r²SCAN gives an O atom (bonded to 2 In and 1 Ga; to 3 In and 1 Ga without the defect; 2.84 Å from the defect) at an O vacancy holding one H (charge +1; as H on metal; the missing O was bonded to 2 In and 2 Zn; nearest metals Zn at 1.7 Å, Zn at 2.0 Å, In at 2.1 Å, In at 3.0 Å and In at 3.5 Å) in amorphous InGaZnO4 (cooled at 270 K/ps) (remark: such values missed their lab check; a learned potential made the glass) a C_Q (e²qQ/h) of ¹⁷O of 4.48 MHz and a quadrupolar asymmetry of 0.12.